At the HSE06 on r2SCAN geometries level, an O atom (bonded to 2 In and 1 Zn at 1.88 to 2.07 Å) in InGaZnO4 (amorphous, quench rate = 270 K/ps) (no defects, quench #8) (remark: such values missed their lab check; a learned potential made the glass) shows a ¹⁷O QCC (C_Q) of 5.34 MHz.

At the r2SCAN meta-GGA level, an O atom (bonded to 2 Ga and 1 Zn; 2.84 Å from the defect) at interstitial H (charge +1; as a hydroxyl; nearest metals Zn at 2.4 Å, In at 2.5 Å, Zn at 2.6 Å, In at 2.7 Å and Ga at 3.0 Å) in amorphous In-Ga-Zn-O (In:Ga:Zn = 4:2:3) (remark: such values missed their lab check; a learned potential made the glass) shows a ¹⁷O QCC (C_Q) of 5.31 MHz and an EFG asymmetry parameter η of 0.69.

At the HSE06 on r2SCAN geometries level, an O atom (bonded to 3 Zn; 2.76 Å from the defect) at interstitial H (charge +1; as a hydroxyl; nearest metals Zn at 2.3 Å, In at 2.5 Å, Zn at 2.6 Å, In at 2.7 Å and Zn at 3.2 Å) in amorphous In-Ga-Zn oxide (In:Ga:Zn = 1:1:2) (remark: such values missed their lab check; a learned potential made the glass) shows a ¹⁷O QCC (C_Q) of 4.19 MHz.

According to r2SCAN meta-GGA, an O atom (bonded to 4 In; 3.05 Å from the defect) (the lower in coupling of 2 such) at an O vacancy holding two H (charge +2; as one H on metal and a hydroxyl; the missing O was bonded to 3 In; nearest metals In at 1.8 Å, In at 2.2 Å, In at 2.3 Å, In at 3.7 Å and In at 3.7 Å) in amorphous In-Ga mixed oxide with a molar In-to-Ga ratio of 3:1 (remark: such values missed their lab check; a learned potential made the glass) has a ¹⁷O QCC (C_Q) of -2.73 MHz and an EFG asymmetry parameter η of 0.51.

According to HSE06 on r2SCAN geometries, an O atom (bonded to 3 In and 1 Zn; 2.71 Å from the defect) at an O vacancy holding one H (charge +1; as H on metal; the missing O was bonded to 3 In and 1 Zn; nearest metals In at 2.0 Å, In at 2.3 Å, In at 2.5 Å, Zn at 2.6 Å and Zn at 2.6 Å) in amorphous In-Zn mixed oxide with a molar In-to-Zn ratio of 1:1 (remark: such values missed their lab check; a learned potential made the glass) has a ¹⁷O QCC (C_Q) of 3.31 MHz.

According to r2SCAN meta-GGA, an O atom (bonded to 3 In and 1 Zn; 3.50 Å from the defect) at interstitial H (charge -1; as H on metal; nearest metals Zn at 1.7 Å, In at 2.0 Å, Zn at 2.4 Å, Zn at 3.1 Å and Ga at 3.3 Å) in amorphous In-Ga-Zn-O (In:Ga:Zn = 1:1:4) (remark: such values missed their lab check; a learned potential made the glass; usually not the lowest form at this charge) has a ¹⁷O QCC (C_Q) of 2.41 MHz and an EFG asymmetry parameter η of 0.58.

According to r2SCAN meta-GGA, an O atom (bonded to 3 Ga; 3.72 Å from the defect) at interstitial H (charge -1; as a hydroxyl; nearest metals Ga at 2.4 Å, Ga at 2.4 Å, Ga at 2.8 Å, Ga at 3.2 Å and Ga at 3.4 Å) in Ga2O3 (amorphous) (remark: such values missed their lab check; a learned potential made the glass; metals trap two of the electrons, and in HSE06 such forms are almost never as stable as charge +1; includes a lasting rearrangement of the glass; the sign means little, as η is near 1) has a ¹⁷O QCC (C_Q) of 2.87 MHz and an EFG asymmetry parameter η of 0.95.

According to LAK on r2SCAN geometries, an O atom (neighbours Zn at 1.97 Å (which has 4 O), In at 2.20 Å (5 O), In at 2.27 Å (7 O), In at 2.37 Å (6 O); 2.76 Å from the defect) at an O vacancy (charge +2; the missing O was bonded to 3 In; nearest metals In at 2.1 Å, In at 2.6 Å, In at 3.4 Å, In at 3.5 Å and In at 3.5 Å) in amorphous In-Zn mixed oxide with a molar In-to-Zn ratio of 2:1 (remark: such values missed their lab check; a learned potential made the glass) has a ¹⁷O QCC (C_Q) of -2.78 MHz and an EFG asymmetry parameter η of 0.24.

According to LAK on r2SCAN geometries, an O atom (bonded to 2 In and 2 Zn; 3.69 Å from the defect) at an O vacancy holding one H (charge +1; as H on metal; the missing O was bonded to 4 Zn; nearest metals Zn at 1.7 Å, Zn at 2.0 Å, Zn at 2.4 Å, Zn at 2.6 Å and Zn at 3.4 Å) in amorphous In-Zn mixed oxide with a molar In-to-Zn ratio of 1:3 (remark: such values missed their lab check; a learned potential made the glass; includes a lasting rearrangement of the glass) has a ¹⁷O QCC (C_Q) of 1.89 MHz.

According to HSE06 on r2SCAN geometries, an O atom (bonded to 2 In, 1 Ga and 1 Zn at 1.88 to 2.32 Å) in amorphous In-Ga-Zn oxide (In:Ga:Zn = 2:1:2) (defect-free, quenched sample 3) (remark: such values missed their lab check; a learned potential made the glass) has a ¹⁷O QCC (C_Q) of 3.21 MHz.

At the HSE06 on r2SCAN geometries level, an O atom (bonded to 3 Ga; 2.81 Å from the defect) at interstitial H (charge -1; as H on metal; nearest metals Ga at 1.7 Å, Ga at 2.0 Å, Ga at 2.5 Å, Zn at 2.9 Å and Ga at 3.1 Å) in amorphous Ga-Zn mixed oxide with a molar Ga-to-Zn ratio of 5:1 (remark: such values missed their lab check; a learned potential made the glass; usually not the lowest form at this charge) shows a ¹⁷O QCC (C_Q) of 5.08 MHz.

According to r2SCAN with semicore states, an O atom (bonded to 3 In and 1 Zn at 2.03 to 2.55 Å) in amorphous In-Ga-Zn-O (In:Ga:Zn = 3:1:2) (no defects, quench #1) (remark: such values missed their lab check; a learned potential made the glass) has a ¹⁷O QCC (C_Q) of 1.60 MHz.

According to HSE06 on r2SCAN geometries, an O atom (bonded to 1 In and 2 Ga at 1.88 to 2.13 Å) in amorphous In-Ga-Zn-O (In:Ga:Zn = 4:1:1) (no defects, quench #2) (remark: such values missed their lab check; a learned potential made the glass) has a ¹⁷O QCC (C_Q) of 6.12 MHz.

According to LAK on r2SCAN geometries, an O atom (bonded to 3 In and 1 Zn; 2.79 Å from the defect) at an O vacancy (charge 0; the missing O was bonded to 3 In and 1 Ga; nearest metals Ga at 1.6 Å, In at 1.8 Å, In at 2.4 Å, In at 2.7 Å and In at 3.4 Å) in amorphous In-Ga-Zn-O (In:Ga:Zn = 3:1:1) (remark: such values missed their lab check; a learned potential made the glass) has a ¹⁷O QCC (C_Q) of -3.64 MHz.

According to LAK on r2SCAN geometries, an O atom (bonded to 1 In, 1 Ga and 2 Zn; to 1 In, 1 Ga and 1 Zn without the defect; 3.08 Å from the defect) at an O vacancy (charge 0; the missing O was bonded to 1 In and 2 Ga; nearest metals Ga at 1.5 Å, Ga at 1.6 Å, In at 2.7 Å, Zn at 3.3 Å and In at 3.5 Å) in amorphous In-Ga-Zn-O (In:Ga:Zn = 1:3:2) (remark: such values missed their lab check; a learned potential made the glass) has a ¹⁷O QCC (C_Q) of -2.82 MHz.

At the LAK on r2SCAN geometries level, an O atom (bonded to 2 In and 1 Ga; to 1 In, 1 Ga and 1 Zn without the defect; 3.09 Å from the defect) at interstitial H (charge -1; as a hydroxyl; nearest metals Zn at 2.5 Å, In at 2.7 Å, In at 2.8 Å, Ga at 2.9 Å and Zn at 2.9 Å) in amorphous In-Ga-Zn oxide (In:Ga:Zn = 2:2:1) (remark: such values missed their lab check; a learned potential made the glass; it may ionize in a larger cell; metals trap two of the electrons, and in HSE06 such forms are almost never as stable as charge +1; includes a lasting rearrangement of the glass; the sign means little, as η is near 1) shows a ¹⁷O QCC (C_Q) of -3.08 MHz.

According to LAK on r2SCAN geometries, an O atom (bonded to 2 In and 1 Ga; 3.58 Å from the defect) at an O vacancy holding one H (charge +1; as H on metal; the missing O was bonded to 2 In and 1 Ga; nearest metals In at 2.1 Å, In at 2.1 Å, Ga at 2.8 Å, Zn at 3.7 Å and Ga at 3.9 Å) in amorphous In-Ga-Zn-O (In:Ga:Zn = 2:1:1) (remark: such values missed their lab check; a learned potential made the glass; includes a lasting rearrangement of the glass) has a ¹⁷O QCC (C_Q) of 5.19 MHz.

At the r2SCAN meta-GGA level, an O atom (bonded to 2 In and 1 Ga; 3.95 Å from the defect) at interstitial H (charge -1; as H on metal; nearest metals In at 1.7 Å, In at 2.2 Å, Zn at 2.3 Å, Zn at 3.4 Å and In at 3.5 Å) in amorphous In-Ga-Zn oxide (In:Ga:Zn = 10:1:1) (remark: such values missed their lab check; a learned potential made the glass; usually not the lowest form at this charge; includes a lasting rearrangement of the glass) shows a ¹⁷O QCC (C_Q) of 3.58 MHz and an EFG asymmetry parameter η of 0.63.

According to LAK on r2SCAN geometries, an O atom (bonded to 3 In; to 3 In and 1 Zn without the defect; 1.94 Å from the defect) at an O vacancy (charge +2; the missing O was bonded to 3 In and 1 Zn; nearest metals Zn at 2.1 Å, In at 2.5 Å, In at 2.8 Å, In at 2.9 Å and Zn at 3.2 Å) in amorphous In-Ga-Zn-O (In:Ga:Zn = 5:1:3) (remark: such values missed their lab check; a learned potential made the glass; includes a lasting rearrangement of the glass) has a ¹⁷O QCC (C_Q) of 5.23 MHz.

According to HSE06 on r2SCAN geometries, an O atom (bonded to 2 Ga and 1 Zn; 3.37 Å from the defect) at an O vacancy holding one H (charge +1; as H on metal; the missing O was bonded to 1 In and 2 Ga; nearest metals Ga at 1.9 Å, In at 2.0 Å, Ga at 2.9 Å, In at 3.1 Å and Zn at 3.3 Å) in amorphous In-Ga-Zn-O (In:Ga:Zn = 1:2:1) (remark: such values missed their lab check; a learned potential made the glass; includes a lasting rearrangement of the glass) has a ¹⁷O QCC (C_Q) of 5.53 MHz.

According to r2SCAN with semicore states, an O atom (bonded to 1 In, 2 Ga and 1 Zn at 1.86 to 2.49 Å) in amorphous In-Ga-Zn-O (In:Ga:Zn = 2:3:1) (no defects, quench #1) (remark: such values missed their lab check; a learned potential made the glass) has a ¹⁷O QCC (C_Q) of 3.13 MHz.

According to LAK on r2SCAN geometries, an O atom (bonded to 1 Ga and 3 Zn; 2.84 Å from the defect) at an O vacancy (charge 0; the missing O was bonded to 1 In, 2 Ga and 1 Zn; nearest metals Ga at 1.6 Å, Ga at 1.7 Å, Zn at 1.8 Å, In at 2.8 Å and Ga at 3.2 Å) in amorphous In-Ga-Zn oxide (In:Ga:Zn = 1:3:6) (remark: such values missed their lab check; a learned potential made the glass) has a ¹⁷O QCC (C_Q) of -2.59 MHz.